DFT results

Calculations on Ru5WZr2B2 (#127) with r2SCAN yield a nearest neighbours (Ru–B) of 2.22 Å, a nearest neighbours (W–Ru) of 2.64 Å and a nearest neighbours (Zr–B) of 2.72 Å. Calculations on SbPO4 (#62) with r2SCAN+rVV10 yield a field gradient Vzz (Sb) of -30.8 ×10²¹ V/m², a field gradient's asymmetry (Sb) of 0.06, a quadrupole coupling size (Sb) of 404 MHz, a highest NQR line (Sb) of 121 MHz, a field gradient Vzz (P) of -1.51 ×10²¹ V/m² and a field gradient's asymmetry (P) of 0.78. With r2SCAN, we obtain for AgSb3S6 (#11) a states at Fermi level with spin-orbit coupling of 0.42 per eV per atom. Calculations on Al4AuPt3Y2 (#115) with r2SCAN yield an electrons per atom (filled shells, Y 4d) of 1.9, a band centre from the Fermi level (filled shells, Y 4d) of -2.47 eV, an electrons per atom (filled shells, Pt 5d) of 9.1, a band centre from the Fermi level (filled shells, Pt 5d) of -3.86 eV, an electrons per atom (filled shells, Au 5d) of 9.6 and a band centre from the Fermi level (filled shells, Au 5d) of -5.62 eV. Calculations on CoThC2 (#38) with r2SCAN yield an interband ε2 (3 eV) of 13 and an interband ε2 (5 eV) of 8.1. Calculations on ScBa2O4 (#139) with r2SCAN yield a log moment slope with log volume of 0.31 and a hydrostatic bulk modulus of 96.3 GPa. Calculations on HgO2 (Pbca) with r2SCAN+rVV10 yield a computed least direct gap of 1.00 eV and a computed band gap with spin-orbit coupling of 0.52 eV. Calculations on CuRhSrGe2 (#119) with r2SCAN yield a states at the Fermi level of 0.58 per eV per atom. Calculations on CoMgGe2O6 (#2) with r2SCAN+U yield a hole mass (at 9° from a) of 19 m_e and a hole mass (at 20° from the normal to the ac plane) of 34 m_e. Calculations on Ga3Rh4Nb (#51) with r2SCAN yield a resistivity times mean free path along worst axis of 39.7 ×10⁻¹⁶ Ω m². Calculations on NaCa2MoF8 (Cmmm) with r2SCAN+U yield an effective density of valence states at 300 K of 2.4e+21 per cm³, a distance to the next valence band of its spin of 0.00 eV and a distance to the valence top of the other spin of 2.58 eV. With r2SCAN + SOC, we obtain for Mg2HgTe3 (Cc) a valence spin splitting of 0.00 meV, a valence spin splitting coefficient α of 0.10 eV Å, a conduction spin splitting of 0.00 meV and a conduction spin splitting coefficient α of 0.10 eV Å. Calculations on Pt3Fe2Mo (#123) with r2SCAN yield a volume of 14.3 Å³/atom. Calculations on ScRb3F6 (#225) with r2SCAN yield a distance to the next valence band of 0.00 eV. With r2SCAN, we obtain for AuRb4O4 (#87) an electron effective mass of 9.50 m_e. Calculations on UCu2NaBr8 (#2) with r2SCAN+U yield a hole mass (at 4° from a) of 1.6 m_e and a hole mass (at 3° from [01−1]) of 11 m_e.